rev-vdW-DF2 predicts that SiBr2N(CH3)2 on the Sc/Si-terminated ScSi(010) surface (c < a < b setting) (remark: some starts fell apart, so it may be short-lived) has a Bader net charge Q_ads of -0.89 e, a change in work function due to adsorption of one adsorbate per 1.16 nm² of 0.33 eV and a highest-frequency harmonic mode of the adsorbate of 3023 1/cm.
r²SCAN+rVV10 gives HCl adsorbed on α-cristobalite SiO2(101) with 4.9 single silanols per nm² (coverage 0.61 per nm², intact) a sum of the net atomic Bader charges over the adsorbate of -0.02 e and a vacuum level shift ΔE_vac due to adsorption of 0.07 eV.
rev-vdW-DF2 gives CHC* on Ru(10-15) a Bader net charge Q_ads of -0.76 e, a change in work function due to adsorption of one adsorbate per 1.35 nm² of -0.08 eV and a highest-frequency harmonic mode of the adsorbate of 2952 1/cm.
rev-vdW-DF2 gives C2H2 adsorbed on the I-precovered (3.2 nm⁻²), Al/Ni-terminated NiAl(110) surface (0.94 nm² cell) a Bader net charge Q_ads of -1.48 e, a Δφ on adsorption of -0.19 eV and a highest-frequency harmonic mode of the adsorbate of 2950 1/cm.
r²SCAN+rVV10 predicts that benzaldehyde adsorbed on Si(100)-(2×1), with one OH and one H on each dimer, and every OH on the same side of the row (coverage 0.85 per nm², intact) (remark: at best metastable, as a reacted form is lower in r2SCAN+rVV10) has a sum of the net atomic Bader charges over the adsorbate of 0.05 e and a vacuum level shift ΔE_vac due to adsorption of -0.38 eV.
rev-vdW-DF2 predicts that CFCCHC(CF2)O adsorbed on Al-terminated θ-CuAl2(001) has a Bader net charge Q_ads of -3.34 e, a change in work function due to adsorption of one adsorbate per 1.46 nm² of 0.49 eV and a highest-frequency harmonic mode of the adsorbate of 3085 1/cm.
r²SCAN+rVV10 gives GaEt3 adsorbed on bare monoclinic HfO2(-111) (coverage 0.76 per nm², intact) a sum of the net atomic Bader charges over the adsorbate of -0.03 e and a vacuum level shift ΔE_vac due to adsorption of -0.05 eV.
rev-vdW-DF2 gives CCHCO* on Rh(111) a Bader net charge Q_ads of -0.69 e, a change in work function due to adsorption of one adsorbate per 1.01 nm² of -0.10 eV and a highest-frequency harmonic mode of the adsorbate of 3037 1/cm.